Computed values

The (010) surface of Ba3Cd2As4 (C2/m) (4.7 Å film) was studied in RPBE (remark: doubtful: it includes the strain energy of another functional's geometry), where its surface energy γ equals 0.59 J/m².
The (100) surface of TiNiSi2 (Pmn21) (5.7 Å film) was studied in MACE-MPA-0 (machine-learned potential), where its surface energy γ equals 1.55 J/m².